At the r2SCAN level, Mn2FeCo2IrAl2 in P-4m2, tetragonal shows a Mn 3d orbital occupancy per atom of 5.7, a centre of gravity of the occupied Mn 3d states with respect to the Fermi energy of -2.64 eV, a Fe 3d orbital occupancy per atom of 6.9, a centre of gravity of the occupied Fe 3d states with respect to the Fermi energy of -2.40 eV, a Co 3d orbital occupancy per atom of 7.9 and a centre of gravity of the occupied Co 3d states with respect to the Fermi energy of -1.98 eV. According to r2SCAN, K2BaCeF8 in I-4m2, tetragonal has a K 3p orbital occupancy per atom of 6.0, a VBM-referenced center of mass of the occupied K 3p partial DOS of -9.00 eV, a Ba 5p orbital occupancy per atom of 5.9, a VBM-referenced center of mass of the occupied Ba 5p partial DOS of -8.22 eV, a Ce 5d orbital occupancy per atom of 1.1 and a VBM-referenced center of mass of the occupied Ce 5d partial DOS of -2.02 eV. At the r2SCAN level, YIrAl4 in Cmcm, orthorhombic shows an Y 4d orbital occupancy per atom of 2.2, a centre of gravity of the occupied Y 4d states with respect to the Fermi energy of -2.43 eV, an Ir 5d orbital occupancy per atom of 8.3, a centre of gravity of the occupied Ir 5d states with respect to the Fermi energy of -3.37 eV, an Al 3p orbital occupancy per atom of 2.1 and a centre of gravity of the occupied Al 3p states with respect to the Fermi energy of -3.45 eV. According to r2SCAN, K2AgInF6 in R-3, rhombohedral has an In 5p orbital occupancy per atom of 0.5, a VBM-referenced center of mass of the occupied In 5p partial DOS of -4.69 eV, a F 2p orbital occupancy per atom of 5.7 and a VBM-referenced center of mass of the occupied F 2p partial DOS of -3.64 eV. According to r2SCAN+rVV10, PaI3Br in C2/m, monoclinic has a Pa 6d orbital occupancy per atom of 2.3, a Pa 5f orbital occupancy per atom of 1.8, a VBM-referenced center of mass of the occupied Pa 5f partial DOS of -0.88 eV, an I 5p orbital occupancy per atom of 5.1, a VBM-referenced center of mass of the occupied I 5p partial DOS of -2.36 eV and a Br 4p orbital occupancy per atom of 5.2. At the r2SCAN+U level, Ho2Cu2O5 in Pna21, orthorhombic shows a Ho 5d orbital occupancy per atom of 1.2, a VBM-referenced center of mass of the occupied Ho 5d partial DOS of -3.19 eV, a Cu 3d orbital occupancy per atom of 9.2, a VBM-referenced center of mass of the occupied Cu 3d partial DOS of -3.47 eV, an O 2p orbital occupancy per atom of 5.0 and a VBM-referenced center of mass of the occupied O 2p partial DOS of -2.55 eV. At the r2SCAN+rVV10 level, Rb3Y2PaS6 in C2/m, monoclinic shows a S 3p orbital occupancy per atom of 4.8 and a centre of gravity of the occupied S 3p states with respect to the Fermi energy of -4.38 eV. At the r2SCAN level, K2Cu2US4 in C2/m, monoclinic shows a K 3p orbital occupancy per atom of 6.0, a VBM-referenced center of mass of the occupied K 3p partial DOS of -14.86 eV, a Cu 3d orbital occupancy per atom of 9.7, a VBM-referenced center of mass of the occupied Cu 3d partial DOS of -2.57 eV, a U 6d orbital occupancy per atom of 2.5 and a U 5f orbital occupancy per atom of 2.9.